Within r2SCAN+rVV10, monoclinic IrPt$_{2}$RbSe$_{6}$ (space group C2/m) is found to have a particle elongation (Gibbs–Wulff construction) of 1.01, a flatness of the equilibrium crystal shape of 2.86, a percentage of total facet area from the dominant form in the equilibrium morphology of 54 %, an average surface energy of the equilibrium crystal shape of 0.46 J/m^2, a 5 nm particle formation energy of -0.461 eV per atom and a sphericity of the equilibrium crystal shape of 0.76. Within r2SCAN, tetragonal LuPd$_{2}$ (space group I4/mmm) is found to have an atomic volume of 18.1 Å3/atom.